compound, system, functional, remark, shortest Pt-Pt distance within the cluster [Å], shortest distance to a surface O atom [Å], net Bader charge on the cluster [e], net Hirshfeld spin moment on the cluster [μB], adhesion energy against the free cluster frozen in this shape (positive if bound) [eV]
supported Pt_2 cluster on bare m-HfO2(-111), most favorable lying-down configuration, r2SCAN+rVV10, a lower structure may have been missed, 2.57, 2.22, -0.23, 1.6, 4.62